Simulation summary

HSE06 gives Co₄Pt₃Ni₃ in P3m1 (remark: doubtful: the cell isn't fully relaxed) a mean atomic volume of 13.2 Å3/atom.

SCAN predicts that Sc6RuSe2 in P-62m (on the lattice of Sc6RuTe2) has a calculated bandgap energy of 0.00 eV.

GGA-PBEsol gives Ag2InGaO4 in P-31m a ΔHf of -1.20 eV per atom.

MGGAC predicts that cyclohexasulfur (S) (remark: doubtful) has a conduction-band effective mass of 1.55 m0.

SCAN gives ordered Sn₀.₅Ge₀.₅Se in C2 (remark: doubtful: it includes the strain energy of another functional's geometry) a ΔHf of -0.27 eV per atom.

r²SCAN gives ordered Ti₀.₅Zr₀.₅N in C2/m an average DOS within approximately ±0.4 eV of the Fermi level of 0.384 states/eV per atom.

PET-OMat-S (machine-learned potential) gives Sn₃ZnS₄ in Pm3̄m a mean atomic volume of 23.2 Å3/atom.

r²SCAN predicts that Aurivillius-phase BaBi₂Nb₂O₉ (remark: doubtful: it includes the strain energy of another functional's geometry) has a ΔHf of -2.50 eV per atom.

r²SCAN gives PtCu₆ in R3̄ (on the lattice of NiCu6) a stiffness matrix element C33 of 408.6 GPa, a stiffness matrix element C44 of 58.94 GPa, a ν (Hill average) of 0.373, an isotropic aggregate VP of 5.321 km s⁻¹, a speed of sound (shear waves, polycrystal) of 2.392 km s⁻¹ and a Debye temperature from elastic wave velocities of 358.4 K.

HSE06+D3 predicts that C₁₆H₁₂N₈Se₂ in P1̄ (at 4.5 GPa) has a cell length a of 5.261 angstrom, a unit-cell edge length b of 6.940 angstrom, a c lattice constant of 9.441 angstrom, a ρ_calc of 2.333 g/cc, a mean NN distance of 1.190 angstrom and a shortest H–neighbor distance in the first coordination shell of 1.029 angstrom.

LC-ωPBE gives Cu₂MgSiSSe₃ in Cm (on the lattice of Cu2MnSiSSe3) a R(589 nm) of 11.77 %, a refractive index at 589 nm of 2.045, an imaginary refractive index (589 nm) of 0.000, a refractive index at 193 nm of 2.406 and an imaginary refractive index (193 nm) of 0.000.

PET-OMAD-S (machine-learned potential) gives ZrSi₅N₈ in I4̄ a mean atomic volume of 10.6 Å3/atom.

HSE06 gives LiAgAlInS₄ in I4̄ a calculated bandgap energy of 3.01 eV.

WC gives InZrN₂ in P4/mmm an average DOS within approximately ±0.4 eV of the Fermi level of 0.291 states/eV per atom.

LDA gives cubic Mg₂Ge (on the lattice of Mg2Si) (remark: doubtful: the gap is so narrow that the bands may be crossed or inverted) a calculated Eg (direct) of 1.268 eV. In experiments on unstrained Mg2Ge (Fm-3m), the smallest direct gap is 1.64 eV.

r²SCAN gives Sr4MgZn3 in P4/mmm a calculated bandgap energy of 0.00 eV.